Computed values

When CoCu (P-3m1) is calculated with PBE, the a-axis lattice constant is 2.518 Å, the lattice constant c is 8.327 Å, the ρ is 8.897 g/cm^3, the avg. NN distance rNN is 2.467 Å and the mean Co–neighbor distance (12 nearest neighbors) is 2.507 Å.

We ran PBE+D3(BJ) on a two-dimensional crystal of ZrAsBr (2L, parallel orientation, As eclipsing As) and found that its a-axis lattice constant is 3.775 Å, its avg. NN distance rNN is 2.690 Å, its height difference Δz between the highest and lowest atoms is 9.531 Å and its vertical separation of the two layer centers is 6.244 Å.

We ran PBE on Pd2BiSn (P-6m2) and found that its a-axis lattice constant is 4.186 Å, its lattice constant c is 5.798 Å, its ρ is 10.20 g/cm^3, its avg. NN distance rNN is 2.807 Å and its mean Pd–neighbor distance (8 nearest neighbors) is 2.839 Å.

We ran PBE on ordered Ta0.5Nb0.5N (Pmma) and found that its a-axis lattice constant is 5.596 Å, its lattice parameter b is 2.977 Å, its lattice constant c is 5.155 Å, its ρ is 11.68 g/cm^3, its avg. NN distance rNN is 2.213 Å and its mean N–neighbor distance (6 nearest neighbors) is 2.216 Å.